monoclinic zirconium(IV) oxide, Nb<sub>Zr</sub>–H<sub>i</sub> complex, charge +1, spin 1/2, about C1 symmetry, nucleus: Nb with 7 O at 2.05 to 2.21 Å and 1 H at 2.34 Å, part of the defect and with the most spin / r2SCAN on HSE06 geometries (remark: transition-metal guests' couplings missed their lab check; the orbital term is left out, and may be large; in a test radical the isotropic part was over 25% off the all-electron value) / axial ⁹³Nb hyperfine coupling b (A∥ = a + 2b): -89.4 MHz